DFT results

| Crystal | Case | Functional | Remark | Result |
|---|---|---|---|---|
| reaction Ru(cymene)(chd)* → Ru(cyclo[C(CH(CH2)(CH3))CHCHC(CH3)CHCH])(chd)* + H* on Ru(10-15) precovered with 5.9 O per nm² | 1.69 nm² cell, chd: 1,3-cyclohexadiene, cymene: p-cymene | RPBE//rev-vdW-DF2 | the layer rearranges into a higher form than its reference, and a lower one may exist; an adsorbate's ring lies on the surface, and has nearly left its metal; an adsorbed state may be short-lived; it may split as it lands; the search may have missed a lower arrangement of the layer; the reactant is unbound in this method, so this means little | ETS − EIS, with the adsorbed reactant as initial state 0.77 eV |
| dissociation of adsorbed CHCCHCC into adsorbed CCCHCC and H on the Al/Ru-terminated RuAl(110) surface | - | rev-vdW-DF2 | this method missed its lab check | ETS − EIS, with the adsorbed reactant as initial state 0.93 eV |
| reaction AlCpCl* → Al(Cp)* + Cl* on Al-terminated Ni2Al3(10-11) | - | RPBE//rev-vdW-DF2 | the saddle has no imaginary mode on a rigid slab; the saddle is mainly another motion than the bond's breaking; the top lies below the separated reactants or products | ETS − EIS, with the adsorbed reactant as initial state -0.18 eV |
| reaction Pt(CH3)2(Cp)* → Pt(CH3)2* + (Cp)* on Si-terminated PtSi(011) (axes b < a < c) | - | optB88-vdW//rev-vdW-DF2 | the same calculation in rev-vdW-DF2 missed its lab check; the barrier may be too low, as DFT didn't follow the whole path | ETS − EIS, with the adsorbed reactant as initial state 0.28 eV |
| the reaction cyclo[CH(CH3)CH2CH2CH2CH2]* → cyclo[C(CH3)CH2CH2CH2CH2]* + H* on Ir(100) | - | optB88-vdW//rev-vdW-DF2 | the same calculation in rev-vdW-DF2 missed its lab check | ETS − EIS, with the adsorbed reactant as initial state 0.68 eV; saddle-point energy with respect to the gaseous reactant -0.23 eV |
| reaction Rh(EtCp)(CO)2* → Rh(CO)2* + (EtCp)* on Rh(111) precovered with 10.2 H per nm² | 1.57 nm² cell | rev-vdW-DF2 | this method missed its lab check on clean surfaces' barriers; DFT didn't follow the whole path | ETS − EIS, with the adsorbed reactant as initial state 0.78 eV; saddle-point energy with respect to the gaseous reactant -2.33 eV; ΔETS relative to the clean surface (gas-phase reference for both) 0.71 eV |
| elementary step H₂O* → OH* + H* on CO-covered Mo(110) with 12.5 preadsorbed CO per nm² | 1.12 nm² cell | rev-vdW-DF2 | this method missed its lab check on clean surfaces' barriers | ETS − EIS, with the adsorbed reactant as initial state 0.67 eV; reverse barrier height, Eb,rev, from products at infinite separation on the surface 1.66 eV; ΔETS relative to the clean surface (gas-phase reference for both) 0.48 eV |
| reaction SiH2I2* → SiH2I* + I* on Si-terminated CoSi2(111) precovered with 2.7 Me-amd per nm² | 1.49 nm² cell, Me-amd: N,N'-dimethylacetamidinate | r²SCAN+rVV10//rev-vdW-DF2 | the same calculation in rev-vdW-DF2 missed its lab check on clean surfaces' barriers; the layer has a lower arrangement that the search missed; the barrier may be too low, as DFT didn't follow the whole path | ETS − EIS, with the adsorbed reactant as initial state 0.17 eV; saddle-point energy with respect to the gaseous reactant -0.54 eV |
| Ni(cyclo[C(CHCH₃)CHCHCHCH])* → Ni* + cyclo[C(CHCH₃)CHCHCHCH]* on Al-terminated NiAl(100) | - | r²SCAN+rVV10//rev-vdW-DF2 | the same calculation in rev-vdW-DF2 missed its lab check; the saddle is mainly another motion than the bond's breaking | ETS − EIS, with the adsorbed reactant as initial state 0.74 eV |
| reaction MoH2Cp2* → MoHCp2* + H* on Si-terminated tetragonal MoSi2(112) precovered with 6.1 Cl per nm² | 1.65 nm² cell | rev-vdW-DF2 | this method missed its lab check on clean surfaces' barriers; the surface itself rearranges; includes a transfer of charge that depends on the cell, and is probably overstated; the layer rearranges into a higher form than its reference, and a lower one may exist; the search may have missed a lower arrangement of the layer; may include a further rebuilding of the surface; getting through the layer probably has a higher barrier | ETS − EIS, with the adsorbed reactant as initial state 0.44 eV |
| hydrogen transfer from CH₂CCC* to the Sc/Si-terminated ScSi(010) surface (c < a < b axis convention) to give CHCCC* and H* | - | rev-vdW-DF2 | this method missed its lab check | ETS − EIS, with the adsorbed reactant as initial state 1.08 eV |
| reaction AlH(CH3)2* → AlH(CH3)* + CH3* on Al/Sc-terminated Al3Sc(111) precovered with 2.5 (MeCp) per nm² | 2.03 nm² cell | RPBE//rev-vdW-DF2 | the surface itself rearranges; the layer rearranges into a higher form than its reference, and a lower one may exist; may include a further rebuilding of the surface | ETS − EIS, with the adsorbed reactant as initial state 0.54 eV |
| reaction Co(iPr-dad)2* → Co(CH3CH(CH3)NCHCNCH(CH3)CH3)(iPr-dad)* + H* on Co/Si-terminated CoSi(100) precovered with 10.2 H per nm² | 1.56 nm² cell, iPr-dad: 1,4-diisopropyl-1,4-diazabutadiene | optB88-vdW//rev-vdW-DF2 | the same calculation in rev-vdW-DF2 missed its lab check on clean surfaces' barriers | ETS − EIS, with the adsorbed reactant as initial state 1.71 eV |
| Si₃H₈(ads) → SiH₃SiH₂SiH₂(ads) + H(ads) on C54 TiSi₂(111) (Si termination, N(CH₃)₂ precoverage 3.7 nm⁻²) | 1.36 nm² cell | optB88-vdW//rev-vdW-DF2 | the same calculation in rev-vdW-DF2 missed its lab check on clean surfaces' barriers; an adsorbed state may be short-lived; it may split as it lands; the surface itself rearranges; the layer rearranges into a higher form than its reference, and a lower one may exist | ETS − EIS, with the adsorbed reactant as initial state 1.16 eV |
| Mo(cyclo[CCHCHCHCHCH])(C₆H₆)* dissociation on Si-terminated Mo₅Si₃(110) (forming Mo(C₆H₆)* + cyclo[CCHCHCHCHCH]*) | - | r²SCAN+rVV10//rev-vdW-DF2 | the same calculation in rev-vdW-DF2 missed its lab check | ETS − EIS, with the adsorbed reactant as initial state 0.78 eV |
| CH₃NCH₂* → CH₃NCH* + H* on Al/Cu-terminated θ-CuAl₂(101) | - | r²SCAN+rVV10//rev-vdW-DF2 | the same calculation in rev-vdW-DF2 missed its lab check | ETS − EIS, with the adsorbed reactant as initial state 1.05 eV; saddle-point energy with respect to the gaseous reactant -0.73 eV |
| the reaction CHCCHCC* → CCCHCC* + H* on Al/Co-terminated CoAl(110) precovered with 3.3 I per nm² | 0.91 nm² cell | optB88-vdW//rev-vdW-DF2 | the same calculation in rev-vdW-DF2 missed its lab check on clean surfaces' barriers; the barrier may be too high, as the path starts above the reactants' lowest state | ETS − EIS, with the adsorbed reactant as initial state 1.23 eV; reverse barrier height, Eb,rev, from products at infinite separation on the surface 1.05 eV; ΔETS relative to the clean surface (gas-phase reference for both) 0.96 eV |
| surface reaction SiCl₂I₂_ads → SiCl₂I_ads + I_ads on NiSi(010) terminated by both Ni and Si atoms (axis convention b < a < c) | - | r²SCAN+rVV10//rev-vdW-DF2 | the same calculation in rev-vdW-DF2 missed its lab check | ETS − EIS, with the adsorbed reactant as initial state 0.31 eV; saddle-point energy with respect to the gaseous reactant -0.60 eV |
| surface reaction SiBrCl₂* → SiCl₂* + Br* over ZrSi₂(021), Si-terminated, axes c < a < b | - | rev-vdW-DF2 | this method missed its lab check | ETS − EIS, with the adsorbed reactant as initial state 0.28 eV |
| dissociation of adsorbed C₂H₅ into adsorbed CH₃ and CH₂ on Al/Cu-terminated η2-CuAl(001) (axis setting b < c < a) | - | RPBE//rev-vdW-DF2 | - | ETS − EIS, with the adsorbed reactant as initial state 2.41 eV |
| reaction AlFI₃* → AlFI₂* + I* on Al-terminated D023-ZrAl₃(110) | - | rev-vdW-DF2 | this method missed its lab check | ETS − EIS, with the adsorbed reactant as initial state 0.37 eV |
| dissociation of MoF₅* into MoF₄* and F* on the Si-terminated Mo₃Si(110) surface precovered with 17.7 Si atoms/nm² | 1.35 nm² cell | r²SCAN+rVV10//rev-vdW-DF2 | the same calculation in rev-vdW-DF2 missed its lab check on clean surfaces' barriers; the surface itself rearranges; the barrier may be too high, as the path starts above the reactants' lowest state; the search may have missed a lower arrangement of the layer; the barrier may be too low, as DFT didn't follow the whole path | ETS − EIS, with the adsorbed reactant as initial state 0.48 eV; reverse barrier height, Eb,rev, from products at infinite separation on the surface 0.87 eV |
| SiH₄* → SiH₃* + H* step on Si-terminated NiSi₂(111) at a CO precoverage of 7.8 nm⁻² | 1.15 nm² cell | optB88-vdW//rev-vdW-DF2 | the same calculation in rev-vdW-DF2 missed its lab check on clean surfaces' barriers; the surface itself rearranges; the layer rearranges into a lower form than its reference; an adsorbed state may be short-lived; the layer has a lower arrangement that the search missed; counts from the reactant's rearranged layer; the top may be too high, as its layer is in a higher form than the reactant's; the layer is metastable; only an estimate, as no saddle converged | ETS − EIS, with the adsorbed reactant as initial state 0.71 eV |
| dissociation of adsorbed HfHNF into adsorbed HfHN and F on the Hf/N-terminated HfN(100) surface | - | RPBE//rev-vdW-DF2 | - | ETS − EIS, with the adsorbed reactant as initial state 1.16 eV |
| reaction Ni(CH2CHCH2)(Cp)* → Ni(CH2CCH2)(Cp)* + H* on Ni-terminated δ-Ni2Si(100) (axes b < a < c) | - | r²SCAN+rVV10//rev-vdW-DF2 | the same calculation in rev-vdW-DF2 missed its lab check; an adsorbate's ring lies on the surface, and has nearly left its metal; the barrier may be too low, as DFT didn't follow the whole path; DFT didn't follow the whole path | ETS − EIS, with the adsorbed reactant as initial state 1.52 eV |
| reaction Si3H8* → SiH3SiHSiH3* + H* on Si-terminated MnP-type RhSi(011) (axes b < a < c) precovered with 4.4 PF3 per nm² | 1.58 nm² cell | rev-vdW-DF2 | this method missed its lab check on clean surfaces' barriers; it may split as it lands | ETS − EIS, with the adsorbed reactant as initial state 0.52 eV |
| formation of cyclo[CCCCCHCH]* and H* from cyclo[CCCCHCHCH]* on the Ti₅Si₃(0001) facet with Si/Ti termination | - | rev-vdW-DF2 | this method missed its lab check; the program warned about an electronic state | ETS − EIS, with the adsorbed reactant as initial state 2.37 eV |
| the reaction H2* → 2 H* on Ru/Si-terminated CsCl-type RuSi(110) precovered with 6.2 P per nm² | 0.97 nm² cell | rev-vdW-DF2 | this method missed its lab check on clean surfaces' barriers | ETS − EIS, with the adsorbed reactant as initial state 0.71 eV; reverse barrier height, Eb,rev, from products at infinite separation on the surface 0.75 eV; saddle-point energy with respect to the gaseous reactant 0.62 eV |